The (010) facet of orthorhombic rubidium rhenium oxide (Rb3ReO5) (P212121) was studied in r²SCAN, where its specific surface energy equals 0.15 J m-2.

Within r²SCAN, the (211) surface of V2W (Fd-3m) is found to have a specific surface energy of 3.35 J m-2.

The (100) surface of PbGeO4 (I41/a) was studied in r²SCAN (remark: may be polar), where its specific surface energy equals 0.93 J m-2.

The (0001) surface of PbBiFeTiO6 (R3) was studied in r2SCAN+U (remark: may be polar), where its specific surface energy equals 0.91 J m-2.

Within r²SCAN, the (110) facet of cubic Na4Ca(CN2)3 (Im-3m) is found to have a specific surface energy of 0.74 J m-2.

Within r²SCAN, the (0001) facet of rhombohedral Ca-Hg-Zn compound Ca2Hg9Zn8 (R-3m) is found to have a specific surface energy of 0.51 J m-2.

Within r²SCAN, the (010) surface of Sn4GePI (Fdd2) is found to have a specific surface energy of 0.37 J m-2.

The (111) facet of orthorhombic nickel manganese oxide (NiMnO3) (Pnma) was studied in r2SCAN+U (remark: perhaps lowered by a distortion), where its specific surface energy equals 1.41 J m-2.

The (02-21) surface of PbLaGaTiO6 (R3) was studied in r²SCAN, where its specific surface energy equals 0.94 J m-2.

Within r²SCAN, the (10-10) facet of hexagonal Sc2H2S (P63/mmc) is found to have a specific surface energy of 1.23 J m-2.

The (001) facet of triclinic Gd2Ge2O7 (P1) was studied in r²SCAN, where its specific surface energy equals 0.94 J m-2.

Within r²SCAN, the (331) facet of CaF2-type NiSi2 (no spin) is found to have a specific surface energy of 1.24 J m-2.

Within r²SCAN, the (211) facet of orthorhombic Ti2PoO6 (Pbcn) is found to have a specific surface energy of 0.83 J m-2.

Within r²SCAN, the (110) facet of orthorhombic Ga2Al6P6S3 (Cmc21) is found to have a specific surface energy of 0.70 J m-2.

The (211) facet of γ-CuI was studied in r²SCAN, where its specific surface energy equals 0.17 J m-2.

The (100) facet of monoclinic ScBr2Cl (C2/m) was studied in r2SCAN+D4, where its specific surface energy equals 0.08 J m-2.